Simulation summary

Si(001)-(2×1)-H surface with the in-plane lattice strained −1.5% from its unstrained value, reaction SiCl2(g) + H* → SiHCl2* (insertion in a surface bond) at a surface Si atom, surface cell area 2.29 nm²; r2SCAN+rVV10 (remark: not checked against measurements); E_a (relative to the adsorbed state) 0.53 eV; E_TS − E(separated reactants) -0.06 eV; reverse barrier 1.95 eV; energetic span δE, max(E_j − E_i) with state j after state i 0.53 eV
amorphous Si3N4 with 4.3 NH2 and 4.3 NH per nm², carrying the product of N-H* + Ru(C6H6)(chd) → N-Ru(C6H6)(chd·H)*, reaction Ru(C6H6)(chd·H)* + H2 → RuH(C6H6)* + chd·H2, 1.16 nm² surface unit cell; rev-vdW-DF2//r2SCAN+rVV10 (remark: not checked against measurements; a lower path may exist; a spin crossing wasn't calculated; its edge-sharing tetrahedra may be unusually reactive; one patch of a glass that a learned potential made; the precursor's own reaction is doubtful; the slab has a lower form); activation energy E_a referenced to the adsorbed state 0.49 eV; energy of the transition state with respect to the separated reactants 0.35 eV
methylated amorphous SiO2 (a model of SiOCH), with 2.8 Si-CH3 and 1.4 OH per nm², carrying the product of O-H* + Ru(PhEt)(Et-chd) → O-Ru(PhEt)(Et-chd·H)*, reaction Ru(PhEt)(Et-chd·H)* + H2 → Ru(Et-chd·H)(H2)* + PhEt (with further changes of bonds), 1.45 nm² surface unit cell; ωB97M-V//r2SCAN+rVV10 (remark: not checked against measurements; a lower path may exist; a structure isn't fully relaxed; an unconfirmed saddle; one patch of a glass that a learned potential made; the saddle may be that of another motion; the slab may have a lower form); activation energy E_a referenced to the adsorbed state 1.31 eV; energy of the transition state with respect to the separated reactants 1.25 eV
Si0.5Ge0.5(100)-2×1 surface with one hydrogen atom bonded to each end of every dimer, reaction aniline → NHPh* + H* (by N-H scission, opening one of the surface's Si-Ge bonds), 1.22 nm² surface unit cell; optB88-vdW//r2SCAN+rVV10 (remark: r2SCAN+rVV10 missed its lab check on barriers; one random arrangement of the alloy); activation energy E_a referenced to the adsorbed state 0.84 eV; energy of the transition state with respect to the separated reactants 0.33 eV
TiN (100), bare, reaction Ru(tmm)(CO)3 → Ru(tmm)(CO)2* + CO* (Ru(tmm)(CO)3 = tricarbonyl(trimethylenemethane)ruthenium) at a full inhibitor layer of 3-hexyne (bound by hexyne → C6H9* + ½ H2; 2.8 per nm²), 1.78 nm² surface unit cell; rev-vdW-DF2//r2SCAN+rVV10 (remark: not checked against measurements; from a constrained structure, not a true saddle; its electronic state is in doubt); activation energy E_a referenced to the adsorbed state 1.82 eV
amorphous HfO2 with 6.7 OH per nm², reaction BCl3 → BCl2* + Cl*, 1.19 nm² cell; rev-vdW-DF2//r2SCAN+rVV10 (remark: r2SCAN+rVV10 missed its lab check on barriers; includes a surface proton's move; one patch of a glass that a learned potential made; other bonds change too); activation energy E_a referenced to the adsorbed state 0.14 eV
amorphous Al2O3 surface with an OH density of 7.2 nm⁻², reaction C4H4N* + H* → pyrrole at a full inhibitor layer of pyrrole (bound by pyrrole + OH* → C4H4N* + H2O; 2.7 per nm²), 1.11 nm² surface unit cell; optB88-vdW//r2SCAN+rVV10 (remark: r2SCAN+rVV10 missed its lab check on layers' densities and losses; one patch of a glass that a learned potential made; the slab has a lower form); ΔE‡ 0.58 eV; reaction energy to the adsorbed products -0.23 eV; reaction energy to the separated products 0.48 eV; energy of desorption of the volatile product 0.70 eV